RaBa (No. 221) | anisotropic Eliashberg theory in r²SCAN | anisotropic Eliashberg T_c (r2SCAN) 0.0 K
Na6SnSb (P3m1) | r²SCAN | density ρ 2.61 g/cc | energy above the convex hull of competing phases 33 meV atom⁻¹ | cohesion energy 1.90 eV/atom | DOS at the Fermi level 0.43 per eV per atom
Pr2CuIn (No. 225) | r²SCAN | cell volume per atom 27.2 Å³ per atom
Hf3IrAu2Al3 (No. 189) | r²SCAN | energy above the convex hull of competing phases -58 meV atom⁻¹ | DOS at the Fermi level 0.41 per eV per atom
CaY2Te3 (No. 164) | r²SCAN+rVV10 | ΔE_f -1.68 eV/atom
Bi2SnTe2 (No. 164) | r²SCAN+rVV10 | cell volume per atom 33.7 Å³ per atom
CaMgCd2 (No. 225) | r²SCAN | magnetization M 0.00 μ_B/atom
Na4Li2W3O12 (No. 15) | r²SCAN | magnetization M 0.00 μ_B/atom
willemite-II trisilicon tetranitride | GGA-PBEsol | ΔE_f -1.14 eV/atom [experiment: Si3N4 (β, P63): formation enthalpy = -852 kJ/mol]
CaMg5TlF (P4/nmm) | r²SCAN+rVV10, from the Fermi surface | direction-averaged plasma frequency 5.04 eV
L12 La3In (No. 221) | r²SCAN (remark: the magnetic order is undecided) | maximum atomic magnetic moment μ_max 0.21 μB | J_s 0.08 T | Fermi-level spin polarization magnitude 16 % | lowest energy among non-FM spin configurations, referenced to FM 2.2 meV per magnetic atom
Rb2PbHgBr6 (Fm-3m) | r²SCAN+rVV10 | ΔE_f -1.24 eV/atom
PdTe5 (P4/mmm), wavelength: 532, thickness: 10 | PBEsol, from the optical spectrum | ħω_p (Drude) 7.99 eV
AgIr2S4 (Fd-3m), wavelength: 555, thickness: 200 | GGA-PBEsol | colour coordinate a* 1 | colour coordinate b* -8 | CIELAB chroma 8 | planar-surface α_s 64 % | luminous transmittance in daylight (200 nm film) 1 % | spectral width of the hyperbolic region 0.00 eV
YB2C (Pmma) | GGA-PBEsol | PBEsol temperature derivative of pressure at constant volume and 300 K 3.39 MPa/K
Bi2InS4 (No. 166) | r²SCAN | cell volume per atom 26.0 Å³ per atom